Simulation summary

Al on AlGaSb2(110); r2SCAN with HSE06 band edges (remark: this method failed a lab check: a barrier's change between two contacts on one III–V crystal; this method failed a lab check: a barrier's change between two nitrides or other such compounds on Si or Ge); n-type Schottky barrier height: 0.47 eV; p-type Schottky barrier height: 0.37 eV
1L-SnS/1L-BiOBr; r2SCAN+rVV10 with HSE06 band edges; conduction-band offset (top layer minus the bottom layer): 1.865 eV
orthorhombic Ni2Ge (101) on trigonal Ge2Sb2Te5 (0001); r2SCAN+rVV10 (remark: this method failed a lab check: work of separation); interface separation energy: 0.96 J m⁻²
crystalline Ag3Cd/a-HfO2 interface, with 4.5 O/nm² at the interface; r2SCAN with HSE06 band edges (remark: a learned potential made the glass; doubtful); p-type Schottky barrier height: 2.708 eV
carborundum (P63mc (4H)); DFT-HSE06; calculated electronic band gap: 3.1 eV
tetragonal CuInS2 (110) on orthorhombic InS (100); r2SCAN+rVV10; interface separation energy: 0.47 J m⁻²; shortest distance across the interface: 2.27 Å; interface dipole barrier: -0.26 eV
Ga (010)/Sc2Si2O7 (110) (thortveitite structure); r2SCAN+rVV10; film–substrate separation: 1.90 Å
monoclinic Nb2Se3 (10-1) on cubic Ca3SnO (110); r2SCAN+rVV10; shortest distance across the interface: 2.83 Å; interface dipole barrier: 2.50 eV
Pm-3m ZrRu(100) on Pbcn Rh2O3(100); r2SCAN+rVV10 (remark: this method failed a lab check: work of separation); interface separation energy: 5.07 J m⁻²
tetragonal La2BiO2 (101) on tetragonal W2B (001); r2SCAN+rVV10; interface separation energy: 2.32 J m⁻²; shortest distance across the interface: 1.96 Å; work function difference (film minus the substrate): -1.89 eV
CdZnTe2 (001) with a BaSi6 overlayer; r2SCAN with HSE06 band edges (remark: this method failed its lab check); n-type Schottky barrier height: -0.10 eV; p-type Schottky barrier height: 1.58 eV
In(101) on IrO2(101) (rutile structure); r2SCAN+rVV10; film–substrate separation: 1.39 Å